Simulation summary

Crystal; Space group; Case; Method; Ionization energy [eV]
o-hafnia; Pca21, No. 29; (1 0 0)-oriented surface, film 7.8 angstroms in thickness; GGA-PBEsol; 7.22
GaInN2; Pmn21, No. 31; (1 0 0)-oriented surface, film 10.2 angstroms in thickness; PBE+D3(BJ); 5.50